Simulation summary

When SiF2I* on Ni/Si-terminated NiSi(111) is calculated with RPBE//rev-vdW-DF2 (remark: the same calculation in rev-vdW-DF2 missed its lab check), the formation energy ΔE_f with respect to gaseous HF, SiH4, HI and H2 is -3.30 eV.
When a-InGaZnO4:O_i (at a site where it rests at charge 0 as a peroxide ion, with O bonded to Ga at 2.05 Å, and O bonded to In at 2.15 Å, In at 2.21 Å, In at 2.65 Å, Fermi level at the conduction band minimum, against ½O2) is calculated with HSE06 (relaxed in HSE06) (remark: a learned potential made the glass; not checked against measurements, and a related check on crystals missed; one site in one model), the charged-state formation energy (q = 0) is 1.03 eV, the charged-state formation energy (q = -1) is 0.57 eV and the charged-state formation energy (q = -2) is -0.48 eV.